Calculated properties

amorphous In-Ga-Zn oxide (In:Ga:Zn = 5:1:6), In atom (bonded to 6 O at 2.17 to 2.38 Å), defect-free, quenched sample 1 by LAK on r2SCAN geometries (remark: such values missed their lab check, which had only other elements; a learned potential made the glass) → quadrupole coupling C_Q of ¹¹⁵In -162 MHz
In-Ga-Zn oxide (amorphous, 4:1:1 metal atomic ratio), In atom (bonded to 6 O; to 5 O without the defect; 3.92 Å from the defect) at an O vacancy (charge +2; the missing O was bonded to 2 In and 1 Ga; nearest metals In at 2.1 Å, In at 2.2 Å, Ga at 2.2 Å, In at 3.2 Å and In at 3.9 Å) by LAK on r2SCAN geometries (remark: such values missed their lab check, which had only other elements; a learned potential made the glass) → quadrupole coupling C_Q of ¹¹⁵In 298 MHz
amorphous InGaZnO4 cooled from the melt at 270 K/ps, In atom (bonded to 5 O; 3.50 Å from the defect) at interstitial H (charge -1; as H on metal; nearest metals Ga at 1.8 Å, Zn at 1.8 Å, Zn at 2.0 Å, Ga at 2.7 Å and In at 3.5 Å) by HSE06 on r2SCAN geometries (remark: such values missed their lab check, which had only other elements; a learned potential made the glass; usually not the lowest form at this charge) → quadrupole coupling C_Q of ¹¹⁵In 162 MHz
amorphous In-Ga-Zn oxide (In:Ga:Zn = 3:1:1), In atom (bonded to 5 O; 2.97 Å from the defect) at interstitial H (charge -1; as a hydroxyl; nearest metals In at 2.7 Å, In at 2.8 Å, In at 2.9 Å, In at 3.0 Å and Zn at 3.1 Å) by LAK on r2SCAN geometries (remark: such values missed their lab check, which had only other elements; a learned potential made the glass; metals trap two of the electrons, and in HSE06 such forms are almost never as stable as charge +1; includes a lasting rearrangement of the glass) → quadrupole coupling C_Q of ¹¹⁵In 72 MHz
amorphous In-Zn oxide (In:Zn = 1:1), In atom (bonded to 6 O; 3.73 Å from the defect) at an O vacancy holding one H (charge -1; as H on metal; the missing O was bonded to 2 In and 1 Zn; nearest metals In at 1.6 Å, In at 1.8 Å, Zn at 2.3 Å, In at 3.2 Å and In at 3.3 Å) by LAK on r2SCAN geometries (remark: such values missed their lab check, which had only other elements; a learned potential made the glass; the structure isn't a minimum in HSE06; it may ionize in a larger cell; metals trap two of the electrons, and in HSE06 such forms are almost never as stable as charge +1) → quadrupole coupling C_Q of ¹¹⁵In 236 MHz
In-Ga-Zn oxide (amorphous, 10:1:1 metal atomic ratio), In atom (bonded to 5 O at 2.04 to 2.17 Å), pristine, quenched model 2 by HSE06 on r2SCAN geometries (remark: such values missed their lab check, which had only other elements; a learned potential made the glass) → quadrupole coupling C_Q of ¹¹⁵In 167 MHz
amorphous indium gallium oxide with an atomic In:Ga ratio of 1:1, In atom (bonded to 6 O at 2.08 to 2.23 Å), pristine, quenched model 1 by LAK on r2SCAN geometries (remark: such values missed their lab check, which had only other elements; a learned potential made the glass) → quadrupole coupling C_Q of ¹¹⁵In -107 MHz
amorphous In-Ga-Zn oxide (In:Ga:Zn = 3:2:1), In atom (neighbours O at 2.10, 2.16, 2.17 and 2.21 Å; H at 1.81 Å; nearest metal In at 3.26 Å; 1.81 Å from the defect) at an O vacancy holding two H (charge 0; as two H on metals; the missing O was bonded to 2 In, 1 Ga and 1 Zn; nearest metals Zn at 1.9 Å, Ga at 2.1 Å, In at 2.5 Å, In at 3.1 Å and In at 3.6 Å) by r2SCAN meta-GGA (remark: such values missed their lab check, which had only other elements; a learned potential made the glass) → quadrupole coupling C_Q of ¹¹⁵In 364 MHz, field-gradient asymmetry η 0.43
amorphous In-Ga oxide (In:Ga = 2:1), In atom (bonded to 6 O at 2.11 to 2.49 Å), defect-free, quenched sample 1 by LAK on r2SCAN geometries (remark: such values missed their lab check, which had only other elements; a learned potential made the glass; the sign means little, as η is near 1) → quadrupole coupling C_Q of ¹¹⁵In -190 MHz
amorphous indium zinc oxide with an atomic In:Zn ratio of 5:1, In atom (bonded to 5 O; 3.67 Å from the defect) at interstitial H (charge -1; as H on metal; nearest metals In at 1.9 Å, In at 2.0 Å, In at 2.2 Å, In at 3.2 Å and Zn at 3.3 Å) by LAK on r2SCAN geometries (remark: such values missed their lab check, which had only other elements; a learned potential made the glass; usually not the lowest form at this charge) → quadrupole coupling C_Q of ¹¹⁵In -293 MHz
In-Ga-Zn oxide (amorphous, 3:1:2 metal atomic ratio), In atom (bonded to 5 O at 2.09 to 2.24 Å), pristine, quenched model 2 by r2SCAN with semicore states (remark: such values missed their lab check, which had only other elements; a learned potential made the glass) → quadrupole coupling C_Q of ¹¹⁵In 217 MHz
In-Ga-Zn oxide (amorphous, 1:3:6 metal atomic ratio), In atom (bonded to 5 O and 1 H; to 5 O without the defect; 1.91 Å from the defect) at interstitial H (charge -1; as H on metal; nearest metals Zn at 1.7 Å, In at 1.9 Å, Zn at 2.8 Å, Zn at 2.9 Å and Zn at 3.2 Å) by LAK on r2SCAN geometries (remark: such values missed their lab check, which had only other elements; a learned potential made the glass; usually not the lowest form at this charge) → quadrupole coupling C_Q of ¹¹⁵In 182 MHz